| Compound | Case | Method | Remark | Isotropic ²⁹Si hyperfine parameter A_iso [MHz] | Silicon-29 dipolar hyperfine coupling constant (A∥ − A_iso)/2 [MHz] |
|---|---|---|---|---|---|
| silicon | C_Si-C_i, charge -1, spin 1/2, about C2v symmetry, nucleus: Si with 4 Si at 2.34 to 2.36 Å, 5.49 Å from the atom with the most spin, mean of 4 alike | r2SCAN on HSE06 geometries | the isotropic part lacks core polarization | -10.5 | -0.92 |